Calculated properties

| Compound | Symmetry | Case | Method | Remark | Result |
|---|---|---|---|---|---|
| Sr6GaN5 | P63/mcm | +1% biaxial strain in the (0001) plane | DFT (PBEsol) | - | strain-induced change in total energy 1.908 meV atom⁻¹; ⟨σ_∥⟩ (tension positive) 1.550 GPa |
| Zn2HfSnN4 | Pc, no. 7 | +1.5% [010] uniaxial strain | PET-MAD-S 1.6 (machine-learned potential) | - | strain-induced change in total energy 1.446 meV atom⁻¹; uniaxial stress σ (positive in tension) 2.335 GPa |
| HfO2 | Pca21, no. 29 | -0.5% [100] uniaxial strain | DFT (PBE) | - | strain-induced change in total energy 0.306 meV atom⁻¹; uniaxial stress σ (positive in tension) -1.511 GPa |
| LuReNiAl | F-43m, no. 216 | (001)-plane biaxial strain: +3.6% | PET-MAD-S 1.6 (machine-learned potential) | - | strain-induced change in total energy 23.99 meV atom⁻¹; ⟨σ_∥⟩ (tension positive) 6.778 GPa |
| HfPtSi | Pnma, no. 62 | (001)-plane biaxial strain: -1% | PET-OMAD-S (machine-learned potential) | - | strain-induced change in total energy 3.321 meV atom⁻¹; ⟨σ_∥⟩ (tension positive) -3.425 GPa |
| Ga-II | I-43d, no. 220 | +1.6% [111] uniaxial strain | PET-OMat-S (machine-learned potential) | - | strain-induced change in total energy -2.041 meV atom⁻¹; uniaxial stress σ (positive in tension) -0.772 GPa |
| A15 V3Ge | - | uniaxial ε_[111] = +3%, ε_⊥ = 0 | PET-OMAD-S (machine-learned potential) | - | strain-induced change in total energy 8.972 meV atom⁻¹; uniaxial stress σ (positive in tension) 7.214 GPa |
| hcp Pt | P63/mmc | +1.5% biaxial strain in the (0001) plane | MACE-MPA-0 (machine-learned potential) | - | strain-induced change in total energy 7.090 meV atom⁻¹; ⟨σ_∥⟩ (tension positive) 4.511 GPa |
| C40 VSi2 | - | -4.5% biaxial (10-10) strain at constant perpendicular cell length | PET-OMat-S (machine-learned potential) | - | strain-induced change in total energy 85.23 meV atom⁻¹; ⟨σ_∥⟩ (tension positive) -26.43 GPa |
| MnS | R-3m, no. 166 | (0001)-plane biaxial strain: -1.2% | SevenNet-0 (machine-learned potential) | - | strain-induced change in total energy 1.700 meV atom⁻¹; ⟨σ_∥⟩ (tension positive) -1.365 GPa |
| Fe8Co7Ni | P4/mmm, no. 123 | (001)-plane biaxial strain: +1% | MEAM (force field) | - | strain-induced change in total energy 0.965 meV atom⁻¹; ⟨σ_∥⟩ (tension positive) 1.361 GPa |
| 4H-Ge | - | (10-10)-plane biaxial strain: +1.5% | Tersoff (force field) | - | strain-induced change in total energy 5.391 meV atom⁻¹; ⟨σ_∥⟩ (tension positive) 2.484 GPa |
| TiTaSi4 | F222, no. 22 | +2% biaxial (010) strain at constant perpendicular cell length | r2SCAN meta-GGA | doubtful | strain-induced change in total energy 17.22 meV atom⁻¹ |
| TiReGe | P-62m, no. 189 | +1% [11-20] uniaxial strain | SevenNet-0 (machine-learned potential) | - | strain-induced change in total energy 0.456 meV atom⁻¹; uniaxial stress σ (positive in tension) 0.975 GPa |
| Al2TaNbO8 | Cm, no. 8 | +1% [100] uniaxial strain | PET-MAD-S 1.6 (machine-learned potential) | - | strain-induced change in total energy 0.689 meV atom⁻¹; uniaxial stress σ (positive in tension) 1.783 GPa |
| TiO2(B) | C2/m, no. 12 | (001)-plane biaxial strain: +1.5% | rigid-ion Morse (force field) | doubtful: it relaxed to a cell whose proportions differ from the given one's by over 8% | strain-induced change in total energy 5.165 meV atom⁻¹; ⟨σ_∥⟩ (tension positive) 4.299 GPa |
| AlInGa2O6 | P-3m1, no. 164 | (0001)-plane biaxial strain: -0.5% | DFT (PBEsol) | - | strain-induced change in total energy 0.732 meV atom⁻¹; ⟨σ_∥⟩ (tension positive) -1.975 GPa |
| Ni2CuSn | Amm2, no. 38 | shear strain of +3.38% between the [010] and [001] directions | PET-OMat-S (machine-learned potential) | - | strain-induced change in total energy 2.269 meV atom⁻¹; τ_shear 1.634 GPa |
| Ti2SiGeO8 | Imm2, no. 44 | (001)-plane biaxial strain: -1% | DFT (PBEsol) | - | strain-induced change in total energy 2.297 meV atom⁻¹; ⟨σ_∥⟩ (tension positive) -3.946 GPa |
| ordered CdS0.5Se0.5 | P3m1, no. 156 | -1.5% [0001] uniaxial strain | DFT (PBE) | - | strain-induced change in total energy 1.276 meV atom⁻¹; uniaxial stress σ (positive in tension) -0.862 GPa |
| calcite-type GaBO3 | R-3c | +1% biaxial strain in the (10-10) plane | PET-MAD-S 1.6 (machine-learned potential) | - | strain-induced change in total energy 2.022 meV atom⁻¹; ⟨σ_∥⟩ (tension positive) 3.651 GPa |
| ordered ZnSe0.25Te0.75 | R3m, no. 160 | +0.75% [0001] uniaxial strain | PET-MAD-S 1.6 (machine-learned potential) | - | strain-induced change in total energy 0.367 meV atom⁻¹; uniaxial stress σ (positive in tension) 0.596 GPa |
| C2Si3 | Cm, no. 8 | uniaxial ε_[100] = -3.6%, ε_⊥ = 0 | non-SCC DFTB (tight binding) | - | strain-induced change in total energy 8.536 meV atom⁻¹; uniaxial stress σ (positive in tension) -6.266 GPa |
| Fe2CoPd | P4/mmm, no. 123 | (001)-plane biaxial strain: -1.5% | EAM (force field) | - | strain-induced change in total energy 0.699 meV atom⁻¹; ⟨σ_∥⟩ (tension positive) -0.695 GPa |
| CdSnO3 | R32, no. 155 | (11-20)-plane biaxial strain: +0.8% | DFT (PBEsol) | - | strain-induced change in total energy 0.883 meV atom⁻¹; ⟨σ_∥⟩ (tension positive) 1.505 GPa |
| Ge3Si3N8 | P-6 | -2% biaxial strain in the (0001) plane | DFT (PBE) | - | strain-induced change in total energy 13.28 meV atom⁻¹; ⟨σ_∥⟩ (tension positive) -9.280 GPa |
| Ge3Si11 | Imm2, no. 44 | uniaxial ε_[100] = +3%, ε_⊥ = 0 | SevenNet-0 (machine-learned potential) | - | strain-induced change in total energy 7.938 meV atom⁻¹; uniaxial stress σ (positive in tension) 3.926 GPa |
| Cr2SiO4 | Fddd, no. 70 | +3% [001] uniaxial strain | SevenNet-l3i5 (machine-learned potential) | - | strain-induced change in total energy 7.731 meV atom⁻¹; uniaxial stress σ (positive in tension) 7.009 GPa |
| HfZrTiGeO8 | I-4, no. 82 | +0.75% [001] uniaxial strain | DFT (PBEsol) | - | strain-induced change in total energy 0.436 meV atom⁻¹; uniaxial stress σ (positive in tension) 2.034 GPa |
| CuIn3As2Se2 | P-4m2 | +3% uniaxial strain along [110] | PBE+D3(BJ) | - | strain-induced change in total energy 2.851 meV atom⁻¹; uniaxial stress σ (positive in tension) 1.230 GPa |
| Hg2Zn2S3Se | P3m1, no. 156 | +2.4% biaxial (11-20) strain at constant perpendicular cell length | DFT (PBE) | - | strain-induced change in total energy 10.30 meV atom⁻¹; ⟨σ_∥⟩ (tension positive) 2.792 GPa |
| Rb2Ni3S4 | Fmmm | -0.75% uniaxial strain along [010] | PET-OMat-S+D3(BJ) (machine-learned potential) | - | strain-induced change in total energy 0.188 meV atom⁻¹; uniaxial stress σ (positive in tension) -0.392 GPa |